Computed values

B2CdO4 (I4/m) by DFT-HSE06 -> mean electron mass 0.61 electron masses
C8H6Te2 (P21/c), at 2 gigapascals by rVV10 (remark: doubtful) -> mean electron mass 1.46 electron masses
Ag3HfNaTe4 (P-43m), +2.4% [001] uniaxial strain, lateral dimensions fixed by DFT (LDA) -> mean electron mass 0.37 electron masses
Ge2H7N3O2 (P-1) by r²SCAN+D3(BJ) -> mean electron mass 1.56 electron masses